Compound, System, Method, Remark, Result
free-standing (001) slab of monoclinic (P21/c) HfO₂ with 6 cation layers, "-1.5% in-plane biaxial strain, unpassivated", r2SCAN+rVV10, not checked against measurements, "mean bond length in cation layer 1 (counted from the surface, mean of both faces) 2.044 Å; mean bond length in cation layer 2 (counted from the surface, mean of both faces) 2.101 Å; mean bond length in cation layer 3 (counted from the surface, mean of both faces) 2.108 Å"
"freestanding Hf₀.₅Zr₀.₅O₂ membrane with (010) faces and 6 cation layers, derived from the polar oIII polymorph (Pca2_1)", "pristine surfaces, applied biaxial strain -3%, c-axis polarization, Hf and Zr occupying alternate cation planes", r2SCAN+rVV10, not checked against measurements, "mean bond length in cation layer 1 (counted from the surface, mean of both faces) 2.054 Å; mean bond length in cation layer 2 (counted from the surface, mean of both faces) 2.089 Å; mean bond length in cation layer 3 (counted from the surface, mean of both faces) 2.124 Å"
"free-standing ZrO₂ slab (parent phase: tetragonal P42/nmc, orientation: (112), cation layers: 8)", "indexing cell 3.6 Å × 3.6 Å × 5.2 Å, H₂O uptake of 3 per 37 Å² per side", r2SCAN+rVV10, not checked against measurements; it may have no barrier to the lower form; only metastable, "mean bond length in cation layer 1 (counted from the surface, mean of both faces) 2.098 Å; mean bond length in cation layer 2 (counted from the surface, mean of both faces) 2.143 Å; mean bond length in cation layer 3 (counted from the surface, mean of both faces) 2.144 Å; mean bond length in cation layer 4 (counted from the surface, mean of both faces) 2.146 Å"
C2/m β-Ga₂O₃ as a free-standing (2̄01) film of 6 cation layers, "lattice allowed to relax in the film plane, areas evaluated as cut, nothing adsorbed, axes of the 12.2 × 3.0 × 5.8 Å cell", r2SCAN+rVV10, not checked against measurements, "mean bond length in cation layer 1 (counted from the surface, mean of both faces) 1.922 Å; mean bond length in cation layer 2 (counted from the surface, mean of both faces) 1.932 Å; mean bond length in cation layer 3 (counted from the surface, mean of both faces) 1.936 Å"
free-standing wurtzite (P6_3mc) GaN(112̄0) slab with 8 cation layers, before adsorption, r2SCAN+rVV10, not checked against measurements, "mean bond length in cation layer 1 (counted from the surface, mean of both faces) 1.869 Å; mean bond length in cation layer 2 (counted from the surface, mean of both faces) 1.945 Å; mean bond length in cation layer 3 (counted from the surface, mean of both faces) 1.954 Å; mean bond length in cation layer 4 (counted from the surface, mean of both faces) 1.948 Å"
"a free-standing (110) film of 8 cation layers cut from cubic (fluorite, Fm-3m) CeO2", with 4 H2O taken up on each face per 42 Å² cell, r2SCAN+rVV10, not checked against measurements, "mean bond length in cation layer 1 (counted from the surface, mean of both faces) 2.342 Å; mean bond length in cation layer 2 (counted from the surface, mean of both faces) 2.339 Å; mean bond length in cation layer 3 (counted from the surface, mean of both faces) 2.353 Å; mean bond length in cation layer 4 (counted from the surface, mean of both faces) 2.348 Å"
freestanding (110)-oriented rutile TiO₂ (P42/mnm) film 2 cation layers thick, before adsorption, r2SCAN+rVV10, not checked against measurements, "mean bond length in cation layer 1 (counted from the surface, mean of both faces) 1.913 Å"
4-cation-layer free-standing (001) slab of C2/m θ-Al₂O₃, "orientation given in the axes of a 11.8 × 2.9 × 5.6 Å cell, both faces clean", r2SCAN+rVV10, not checked against measurements; it may have no barrier to the lower form; only metastable, "mean bond length in cation layer 1 (counted from the surface, mean of both faces) 1.866 Å; mean bond length in cation layer 2 (counted from the surface, mean of both faces) 1.844 Å"
a free-standing (110) film of 4 cation layers cut from rutile (P42/mnm) GeO2, "2×1 cell, with 2 H2O taken up on each face per 36 Å² cell", r2SCAN+rVV10, not checked against measurements, "mean bond length in cation layer 1 (counted from the surface, mean of both faces) 1.894 Å; mean bond length in cation layer 2 (counted from the surface, mean of both faces) 1.888 Å"
free-standing wurtzite (P6_3mc) AlN(0001) slab with 3 cation layers, "2×2 cell, with 1 × (N³⁻ added on the positive face and N³⁻ taken off on the negative face) per 33 Å² cell", r2SCAN+rVV10, not checked against measurements, mean bond length in cation layer 1 (counted from the polarization's positive face) 1.898 Å; mean bond length in cation layer 2 (counted from the polarization's positive face) 1.884 Å; mean bond length in cation layer 3 (counted from the polarization's positive face) 1.818 Å